Computed values

## one He atom on free-standing graphene with a trivacancy, activated complex for permeation
r2SCAN+rVV10 results
harmonic wavenumber of the guest with the sheet held still (highest mode): 836 cm-1
harmonic wavenumber of the guest with the sheet held still (2nd highest mode): 573 cm-1
imaginary wavenumber along the path with the sheet held still: 406 cm-1

## single O atom on free-standing monolayer 1H-WSe₂ with two Se vacancies, one per face, as close together as possible, activated complex for permeation
r2SCAN+rVV10 results
remark: bonds of the sheet break open
harmonic wavenumber of the guest with the sheet held still (highest mode): 484 cm-1
harmonic wavenumber of the guest with the sheet held still (2nd highest mode): 480 cm-1
harmonic wavenumber of the guest with the sheet held still (3rd highest mode, negative if imaginary): -185 cm-1